Simulation summary

rhombohedral Bi2Se3 (space group R-3m), C on Bi's site by hybrid DFT (HSE06) (remark: this method missed its lab check) → highest stable charge 1 e, lowest stable charge 0.00 e
monoclinic GaAl₇N₈ (space group Cm), silver atom occupying a gallium lattice site, ordered alloy by r²SCAN with HSE06 band edges (remark: a further charge may be stable) → highest stable charge 0.00 e, lowest stable charge -2 e
cubic MgZn₃Se₄ (space group P4̄3m), indium atom occupying a magnesium lattice site, ordered alloy by DD-RSH-CAM (remark: a lower state may be missing; a charge may not be stable; a further charge may be stable; this method missed its lab check) → highest stable charge 1 e, lowest stable charge -1 e
tetragonal MgZnSe₂ (space group P4̄m2), tantalum atom occupying a magnesium lattice site, ordered alloy by DD-RSH-CAM → highest stable charge 3 e
cubic InAl₃P₄ (space group P4̄3m), gold atom occupying an aluminum lattice site, ordered alloy by r²SCAN with HSE06 band edges (remark: a charge may not be stable) → highest stable charge 2 e
cubic Mg₃CdTe₄ (space group P4̄3m), tin atom occupying a tellurium lattice site, ordered alloy by DD-RSH-CAM (remark: a further charge may be stable) → highest stable charge 4 e, lowest stable charge -2 e
zinc-blende ZnS (space group F-43m), Sc on Zn's site by r²SCAN with HSE06 band edges (remark: a further charge may be stable; this method missed its lab check) → highest stable charge 1 e, lowest stable charge 0.00 e
O on N's site beside O on N's site in free-standing monolayer h-BN by dielectric-dependent range-separated hybrid r²SCAN → highest stable charge 2 e, lowest stable charge -1 e
tetragonal ZrSiO₄ (space group I4₁/amd), ruthenium atom occupying a zirconium lattice site by r²SCAN with HSE06 band edges → highest stable charge 2 e
rhombohedral YOF, rhenium atom occupying an yttrium lattice site by r²SCAN with HSE06 band edges (remark: the carriers may be the host's own; a charge may not be stable; a further charge may be stable) → highest stable charge 4 e
cubic GaAl₃P₄ (space group P4̄3m), zinc atom occupying a gallium lattice site, ordered alloy by hybrid DFT (HSE06) (remark: a further charge may be stable; not checked against measurements) → highest stable charge 0.00 e, lowest stable charge -1 e
ZnSe, niobium atom occupying a zinc lattice site by r²SCAN with HSE06 band edges (remark: a further charge may be stable; a charge may not be stable) → highest stable charge 3 e
Ga7AlAs8 (space group F-43m), interstitial Mg, an ordered alloy by r²SCAN with HSE06 band edges (remark: a further charge may be stable; a lower state may be missing) → highest stable charge 2 e, lowest stable charge 0.00 e
cubic Al₄Sb₃As (space group P4̄3m), iodine atom occupying an antimony lattice site, ordered alloy by r²SCAN+rVV10 with HSE06 band edges (remark: a further charge may be stable) → highest stable charge 2 e, lowest stable charge 0.00 e
CdTe, carbon atom occupying a cadmium lattice site by hybrid DFT (HSE06) → highest stable charge 2 e, lowest stable charge 0.00 e
luzonite Ga₃AlAs₄ (space group P4̄3m), iodine atom occupying an arsenic lattice site, ordered alloy by hybrid DFT (HSE06) (remark: a further charge may be stable) → highest stable charge 2 e, lowest stable charge 0.00 e
cubic Al₈SbAs₇ (space group F4̄3m), iodine atom occupying an antimony lattice site, ordered alloy by r²SCAN with HSE06 band edges (remark: a further charge may be stable) → highest stable charge 2 e, lowest stable charge 0.00 e
InAlP2 (space group P-4m2), Pt on In's site by r²SCAN with HSE06 band edges (remark: a charge may not be stable) → highest stable charge 2 e
Ge4SeS3 (space group P-1), Al on Ge's site, an ordered alloy, on the 2i site with 3 S neighbours at a mean 2.44 Å by hybrid DFT (HSE06) (remark: not checked against measurements) → highest stable charge 1 e, lowest stable charge -1 e
rock-salt PbSe, nitrogen atom occupying a selenium lattice site by DD-RSH-CAM (remark: this method missed its lab check) → highest stable charge 0.00 e, lowest stable charge -1 e
cubic MgZn₇Se₈ (space group F4̄3m), rhenium atom occupying a zinc lattice site, ordered alloy, Wyckoff position 4b, coordinated by 4 Se at an average distance of 2.47 Å by r²SCAN with HSE06 band edges (remark: a charge may not be stable) → highest stable charge 3 e
stibnite Sb2S3 (space group Pnma), Cd on Sb's site, on the 4c site with 6 S neighbours at a mean 2.84 Å by DD-RSH-CAM (remark: this method missed its lab check) → highest stable charge 1 e, lowest stable charge -1 e
cubic Zn₄SeS₃ (space group P4̄3m), tellurium atom occupying a sulfur lattice site, ordered alloy by DD-RSH-CAM (remark: a charge may not be stable; a further charge may be stable) → highest stable charge 2 e, lowest stable charge 0.00 e
MoS₂ (2H, freestanding monolayer, 2% biaxial compression) with F in place of one S atom by hybrid DFT (HSE06) → highest stable charge 1 e, lowest stable charge -1 e